Simulation summary

Calculations on the band of the symmetric C-H stretch of CH3 bonded to C (mixed with the symmetric C-H stretch of CH2 bonded to two C; one mode per cell) at the reacting site before the step O-H* + O-Si(nPr)Cl2* → (O)2Si(nPr)Cl* + HCl (earlier: Si(nPr)Cl3 binds at O-H and loses Cl as HCl) on amorphous SiO2 with 4.1 OH per nm² (1.5 nm² cell) with r2SCAN+rVV10 (remark: such values missed their lab check in r2SCAN+rVV10; one small patch, and a learned potential made the glass) yield a ν̃_harm of 3020 cm-1, a Morse estimate of the anharmonic vibrational wave number of 2893 cm-1 and a harmonic frequency with H replaced by D of 2169 cm-1.